tetragonal W<sub>7</sub>Mo (P-4m2) (+1.6% uniaxial strain along [001], other dimensions held) was studied in PBEsol, where its density of states within about 0.2 eV of the Fermi level equals 0.332 states/eV per atom.
Ag2CuSn (P21/m) (-2.4% biaxial strain in the (001) plane) was studied in PBE (remark: doubtful), where its energy relative to the unstrained cell equals 3.964 meV/atom.
orthorhombic CaCuOS (Pmmm) was studied in MACE-MPA-0 (machine-learned potential), where its volume equals 16.7 Å³/atom.
Ga8Te2Se3S3 (P3m1) was studied in PBE+D3(BJ), where its energy of formation equals -0.52 eV/atom.
Within PBEsol, ScGa3O6 (Cm) is found to have a volume of 11.2 Å³/atom.
Cs2CoSe2 (Ibam) was studied in PBEsol (remark: not the ground state), where its energy of formation equals -0.72 eV/atom.
LiNbO3-type InFeO<sub>3</sub> (R3c) was studied in PBEsol (remark: not the ground state), where its calculated band gap equals 0.00 eV.
Within MACE-MPA-0 (machine-learned potential), tetragonal EuPbTi<sub>2</sub>O<sub>6</sub> (I-42m) is found to have a volume of 12.4 Å³/atom.